Calculations on magnesium peroxide (Pa-3, #205) with r2SCAN (remark: the crystal is unstable) yield an O2 release energy of -0.67 eV per molecule.

Calculations on B1 cerium mononitride with PBE yield a modulus of elasticity in shear of 76.3 GPa and a modulus of elasticity of 194 GPa.